{"compound": "Mo", "space_group": "I4/mmm", "method": "WC", "density of states N(E) averaged over approximately EF ± 0.4 eV [states/eV per atom]": 0.952}
{"compound": "Li7InO4", "space_group": "C2/m", "method": "PBE", "enthalpy of formation [eV atom⁻¹]": -1.4}
{"compound": "ScLuSi2O7", "space_group": "C2", "system": "+1.2% biaxial strain in the (100) plane", "method": "r2SCAN", "V/N [Å³ per atom]": 12}
{"compound": "W2Se3S", "space_group": "Pm", "method": "GW (G₀W₀@PBE)", "calculated bandgap [eV]": 1.4}
{"compound": "rock-salt magnesium sulphide", "method": "PBE", "low-frequency dielectric constant": 16, "experiment": "static permittivity 11 (rock salt)"}
{"compound": "AuLaSrSi3", "space_group": "Amm2", "method": "r2SCAN", "V/N [Å³ per atom]": 23}
{"compound": "Ta2SeS", "space_group": "P-6m2", "method": "r2SCAN+D3(BJ)-ATM", "enthalpy of formation [eV atom⁻¹]": -0.6}
{"compound": "Zn3HgCd2S6", "space_group": "P3m1", "method": "PBE", "me* [m_e]": 0.11}